First-principles data

PtTe (Cmcm, no. 63) by DFT-PBEsol → lattice constant a 4.222 Å, lattice parameter b 7.327 Å, c lattice constant 5.533 Å, calculated density 12.52 g/cm3, nearest-neighbor distance averaged over all atoms 2.785 Å, mean nearest-neighbour (NN) distance of platinum for a coordination number of 8 2.795 Å